Simulation summary

Compound; Space group; Theory; Remark; θD from the mean sound velocity [K]; experimental value
CuBiO2; C2/m; GGA-PBEsol; -; 198.2; -
Ta2Nb3Te4; Cm, #8; MACE-MPA-0 (machine-learned potential); -; 214.9; -
ZrPt6Zn5; Cmmm, #65; GGA-PBEsol; -; 300.6; -
PdAu2Zn6; C2/m, #12; GGA-PBEsol; -; 264.2; -
InGa6PN3Sb3; Cm; PET-OMat-S (machine-learned potential); -; 277.5; -
AuCu4; Immm, #71; GGA-PBEsol; -; 300.5; -
Hf7NbIn4; Cm; MACE-MPA-0 (machine-learned potential); -; 237.3; -
MgFeAlO4; Imma, #74; GGA-PBEsol; not the ground state; 714.7; MgFeAlO4 (spinel, Fd-3m): Debye temperature 500 K
RbAgH2Br4; I222, #23; GGA-PBEsol; -; 129.2; -
CoRh2Se2S2; Imma, #74; SevenNet-0 (machine-learned potential); -; 235.3; -
YTiCu3Pd3; Pm, #6; SevenNet-l3i5 (machine-learned potential); -; 250.7; -
HfIn2; Cmmm; GGA-PBEsol; -; 251.5; -
ordered Cs0.5Rb0.5CuF3; I422, #97; HSE03; -; 261.4; -
Ti5Pt3; Cmmm, #65; EAM (force field); -; 228.2; -
ordered Ga0.4Al0.6As0.2Sb0.8; Cm, #8; PET-OMat-S (machine-learned potential); -; 277.8; -
Co2WGe2; Fmmm; r²SCAN; -; 301.0; -
ScInTe2; R-3m, #166; GGA-PBEsol; -; 218.7; -
ordered WGe0.5Si1.5; P21/m, #11; GGA-PBEsol; -; 574.1; -
Hf2Zn3; Cmcm, #63; GGA-PBEsol; -; 323.7; -
ZnIn2SnN4; Pmm2, #25; MACE-MPA-0 (machine-learned potential); -; 382.0; -
In2PSb; C2; PET-OMat-S+D3(BJ) (machine-learned potential); -; 228.7; -
Rh2ZnPdBi8; I4/mmm, #139; HSE; -; 171.4; -
Au4Cu; I4/mmm, #139; GGA-PBEsol; -; 169.2; -
Nb2Pt3; Immm, #71; GGA-PBEsol; -; 355.2; -
ordered Ba0.5Sr0.5Si2; P2/m, #10; PET-MAD-S 1.6 (machine-learned potential); -; 332.9; -
Sr2Nb2O7; C2/m; GGA-PBEsol; -; 310.0; -
V5Au; P2/m, #10; GGA-PBEsol; doubtful: it relaxed to a cell whose proportions differ from the given one's by over 8%; 402.6; -
Ti2PdGe2; P4/mbm, #127; GGA-PBEsol; -; 441.6; -
MgZnSiGeP4; I-4; PET-OMat-S (machine-learned potential); -; 433.2; -
Be2HgZnTe4; P3m1; GGA-PBEsol; -; 220.4; -
ordered Ba1.5Ca0.5CoNaN; Fmmm, #69; SevenNet-0 (machine-learned potential); -; 214.9; -
TaFeCo2As2; Pmc21, #26; SevenNet-l3i5 (machine-learned potential); -; 305.9; -